[r2SCAN meta-GGA] amorphous InGaZnO4 cooled from the melt at 270 K/ps, Zn atom (neighbours O at 1.86, 1.94, 2.08 and 2.11 Å; nearest metal In at 3.02 Å; 2.69 Å from the defect) at an O vacancy (charge +2; the missing O was bonded to 1 In, 1 Ga and 1 Zn; nearest metals In at 2.6 Å, Zn at 2.7 Å, Zn at 2.8 Å, Ga at 2.9 Å and In at 3.1 Å) (remark: such values missed their lab check; a learned potential made the glass; includes a lasting rearrangement of the glass): ⁶⁷Zn quadrupolar coupling constant C_Q = 44.3 MHz, asymmetry η_Q of the quadrupole coupling tensor = 0.65
[r2SCAN meta-GGA] amorphous In-Ga-Zn-O (In:Ga:Zn = 1:3:2), Zn atom (bonded to 4 O; 3.62 Å from the defect) at an O vacancy holding one H (charge +1; as H on metal; the missing O was bonded to 1 In, 1 Ga and 2 Zn; nearest metals Ga at 1.8 Å, Zn at 1.9 Å, In at 2.4 Å, Zn at 2.6 Å and Ga at 3.6 Å) (remark: such values missed their lab check; a learned potential made the glass): ⁶⁷Zn quadrupolar coupling constant C_Q = 17.6 MHz, asymmetry η_Q of the quadrupole coupling tensor = 0.67
[LAK on r2SCAN geometries] amorphous In-Ga-Zn-O (In:Ga:Zn = 1:3:6), Zn atom (bonded to 5 O; 3.16 Å from the defect) at an O vacancy (charge +2; the missing O was bonded to 1 In, 1 Ga and 1 Zn; nearest metals Ga at 2.3 Å, Zn at 2.4 Å, In at 2.5 Å, Ga at 2.7 Å and Zn at 3.2 Å) (remark: such values missed their lab check; a learned potential made the glass): ⁶⁷Zn quadrupolar coupling constant C_Q = 17.2 MHz